Calculated properties

## Sr5La5CuNi4O20 (P1, triclinic), face: (1 1 3)
DFT (r2SCAN) results
Wulff-averaged surface energy: 1.13 J/m²
area fraction of the dominant facet family in the Wulff shape: 36 %
equilibrium morphology flatness: 1.321
Wulff shape elongation: 1.01
particle sphericity from the Wulff construction: 0.90
ΔEf (5 nm particle): -2.508 eV atom⁻¹

## ordered Ge0.5Si0.5O2 (P3_121, trigonal)
DFT (r2SCAN) results
remark: with most of the surface rearranged
Wulff-averaged surface energy: 1.017 J/m²
equilibrium morphology flatness: 1.1
Wulff shape elongation: 1
ΔEf (5 nm particle): -2.255 eV atom⁻¹

## MgZrBi (P4/nmm, tetragonal)
DFT (r2SCAN) results
Wulff-averaged surface energy: 0.53 J/m²
equilibrium morphology flatness: 1.056
Wulff shape elongation: 1
particle sphericity from the Wulff construction: 0.88
ΔEf (5 nm particle): -0.102 eV atom⁻¹

## Zr4MnCu (I422, tetragonal)
DFT (r2SCAN) results
Wulff-averaged surface energy: 1.69 J/m²
equilibrium morphology flatness: 1
Wulff shape elongation: 1.04
particle sphericity from the Wulff construction: 0.97
ΔEf (5 nm particle): 0.204 eV atom⁻¹